Simulation summary

We ran transition-state theory on r2SCAN+rVV10 (no better than guessing on published processes) on the initial uptake of bis(cyclopentadienyl)ruthenium after the inhibitor ethanol (100 Pa; a layer with a one-molecule gap in each cell wherever it stays) on TiN(100) (bare) versus OH-terminated a-SiO2 at 4.1 per nm² (precursor at 10 Pa) (remark: this method missed its lab check on sticking probabilities; first steps on ideal surfaces, not a film's selectivity; one patch of a glass that a learned potential made; the limits are for a further step that takes 1 s or no time; the slab has a lower form; this approach missed its lab check on selectivity; uptake on TiN(100) may be too low) and found that its lower limit of log10 of the uptake rate on TiN(100) over that on SiO2 (150 °C) is -15.3, its lower limit of log10 of the uptake rate on TiN(100) over that on SiO2 (250 °C) is -15.6, its lower limit of log10 of the uptake rate on TiN(100) over that on SiO2 (350 °C) is -15.7, its upper limit of log10 of the uptake rate on TiN(100) over that on SiO2 (150 °C) is -4.3, its upper limit of log10 of the uptake rate on TiN(100) over that on SiO2 (250 °C) is -4.3 and its upper limit of log10 of the uptake rate on TiN(100) over that on SiO2 (350 °C) is -4.2.